Calculations on a (131)-oriented surface of orthorhombic yttrium nickel silicide (YNiSi₂) (Cmcm, orthorhombic) with r²SCAN (remark: on (131), S next to Y, H to Ni and Y) yield an energy barrier for H₂S dissociation from the molecularly adsorbed state (r²SCAN) of 0.18 eV and a TS energy for H₂S bond scission calculated with the r2SCAN meta-GGA of -0.585 eV.
With r2SCAN+rVV10, we obtain for TlAs (P63mc) a G of 21 GPa and a modulus of elasticity of 55 GPa.
With r2SCAN+U, we obtain for monoclinic terbium nickel manganese oxide (Tb₂NiMnO₆) (P2₁/c, monoclinic) a volume of 10.9 Å^3/atom.
Calculations on monoclinic barium antimonide (BaSb₃) (C2/m, monoclinic) with r2SCAN+rVV10 yield a calculated density of 6.00 g/cm^3, an energy relative to competing phases of -18 meV per atom, an E_coh per atom of 3.35 eV per atom and a density of states at the Fermi level of 0.12 per eV per atom.
Calculations on Lu2OsIr3 (P63/mmc) with r2SCAN+rVV10 yield a bulk modulus B0 of 239 GPa.
With r²SCAN, we obtain for a (110)-oriented surface of orthorhombic copper iron iridium sulfide (CuFeIrS₄) (Imma, orthorhombic) (slab: large) a H₂O adsorption energy (r2SCAN) of -0.81 eV, a NH₃ adsorption energy (r2SCAN) of -1.35 eV and a ΔEad(H₂O) − ΔEad(NH₃) from DFT with r²SCAN of 0.543 eV.
Calculations on a (110)-oriented surface of tetragonal intermetallic Mn₂FeAl₃ (P4/mmm, tetragonal) with r²SCAN yield a vacuum work function of 4.53 eV.
With r²SCAN, we obtain for orthorhombic intermetallic Ca₃IrZn₂ (Pnma, orthorhombic) a calculated density of 4.82 g/cm^3, an energy relative to competing phases of -8 meV per atom, an E_coh per atom of 3.10 eV per atom and a density of states at the Fermi level of 0.56 per eV per atom.
With r²SCAN, we obtain for hexagonal tin tantalum sulfide (SnTa₃S₆) (P6₃/mcm, hexagonal) a G of 47 GPa and a modulus of elasticity of 115 GPa.
With r2SCAN+rVV10, we obtain for monoclinic Ag₂CdSnSeS₃ (Pc, monoclinic) a G of 12 GPa and a modulus of elasticity of 34 GPa.
Calculations on orthorhombic iron vanadium selenide (FeV₂Se₅) (Cmcm, orthorhombic) with r2SCAN+rVV10 yield a calculated density of 5.45 g/cm^3, an energy relative to competing phases of 59 meV per atom, an E_coh per atom of 4.24 eV per atom and a density of states at the Fermi level of 0.39 per eV per atom.
With r²SCAN, we obtain for karrooite (magnesium dititanate) a bulk modulus B0 of 178 GPa. Experiment gives it a bulk modulus of 158 GPa (karrooite, pseudobrookite type, disordered cations, isothermal, K' fixed at 4, high-pressure X-ray diffraction).
Calculations on triclinic copper indium selenide (CuIn₃Se₅) (P1, triclinic) (temperature: 300, carriers: electrons, doping: 19) with strained cells' stresses (r2SCAN+rVV10) yield an input longitudinal modulus for the AMSET calculation of 63 GPa.
Calculations on a (001)-oriented surface of monoclinic sodium silicide (NaSi) (C2/c, monoclinic) with r²SCAN yield a surface energy γ of 0.35 J m⁻².
Calculations on MnCrF5 (C2/c) with r2SCAN+U (remark: the magnetic order is undecided) yield a net magnetization of 1.14 μB/atom.
Calculations on tetragonal intermetallic Ti₃Ni₂Zn₃ (P4/mmm, tetragonal) with r2SCAN, for its lowest face yield a surface formation energy per unit area of 1.25 J m⁻² and an electron work function of 3.78 eV.
Calculations on orthorhombic Ag₂SnTe₂S (Cmc2₁, orthorhombic) with HSE06 yield a calculated min. direct gap of 0.65 eV and a calculated band gap with SOC of 0.49 eV.
Calculations on monoclinic Y₂Te₄O₁₁ (C2/c, monoclinic) with r²SCAN yield a bulk modulus B0 of 62 GPa.
Calculations on triclinic manganese tantalum oxide (MnTaO₄) (P1̄, triclinic) with harmonic phonons (r2SCAN, with PBEsol+U's Born charges) yield a lowest zone-center optical phonon frequency from r2SCAN (imaginary modes shown as negative) of 105 cm^-1, a highest q = 0 phonon frequency from the analytic part of the r2SCAN dynamical matrix of 807 cm^-1, a lowest r2SCAN phonon frequency at zone-boundary points q = G/2 (negative if imaginary) of 70 cm^-1, a frequency of the leading phonon instability in r²SCAN (negative, 0 if no mode is unstable) of 0 cm^-1, a highest r2SCAN phonon frequency of 823 cm^-1 and a mean vibrational frequency from the r²SCAN functional of 380 cm^-1.
Calculations on calcium at the yttrium position (Ca_Y) in CaFe2O4-type strontium yttrium oxide with the study of a defect (r2SCAN, against HSE06's band edges, with one trapped carrier's self-interaction removed) yield an energy of formation of the defect with the Fermi energy at the gap centre, in the growth limit that favours it of -0.39 eV.
With PBEsol, we obtain for the (010) surface of Mg3Au6In (P21/m) a vacuum work function of 4.47 eV.
With r²SCAN, we obtain for tetragonal ZnIn₂GeN₄ (I4̄2m, tetragonal) a lowest formation energy of an AB + BA antisite defect pair of 0.20 eV.
With r²SCAN, we obtain for a (111̄)-oriented surface of monoclinic intermetallic Ba₆RhAu₃ (P2₁/c, monoclinic) a vacuum work function of 2.27 eV.
With r2SCAN+U, we obtain for triclinic Mg₁₄HgFeSi₈O₃₂ (P1̄, triclinic) a bulk modulus B0 of 130 GPa.
With r²SCAN, we obtain for tetragonal ZnBeGe₂N₄ (I4̄, tetragonal) a volume of 10.2 Å^3/atom.
With the study of adsorption in HSE06 (starting from r2SCAN's structures), we obtain for a (101̄0)-oriented surface of wurtzite magnesium telluride (slab: large) an E_ads(H) from HSE06 of 1.78 eV.
Calculations on monoclinic CdAsP (C2, monoclinic) with HSE06 yield a calculated min. direct gap of 1.78 eV and a calculated band gap with SOC of 1.20 eV.
Calculations on Nd2S3 (Pnma) with an optimally tuned hybrid (remark: 4f levels left out) yield a calculated electronic band gap of 1.69 eV. In the lab, Nd2S3 (phase not stated) shows a band gap of 2.7 eV.
With DD-RSH-CAM with spin-orbit coupling, we obtain for triclinic zirconium tin oxide (Zr₃SnO₈) (P1̄, triclinic) a calculated electronic band gap of 5.98 eV.
With r²SCAN, we obtain for trigonal intermetallic ScAg₃Zn₈ (P3m1, trigonal) a G of 35 GPa and a modulus of elasticity of 94 GPa.
Calculations on tetragonal strontium copper tellurate (Sr₂CuTeO₆) (I4/m, tetragonal) with r2SCAN+U+rVV10 yield a net magnetization of 0.00 μB/atom.
Calculations on hexagonal neodymium copper tin sulfide (Nd₃CuSnS₇) (P6₃, hexagonal) with HSE06 yield a formation energy per atom of -1.64 eV per atom.